DFT results

Calculations on Fm-3m SrTe(100) on Pm-3m SrTiO3(100) with r²SCAN+rVV10 with HSE06 band edges yield a hole barrier from SrTe into SrTiO₃ of 2.63 eV and an electron barrier from SrTiO₃ into SrTe of 1.49 eV.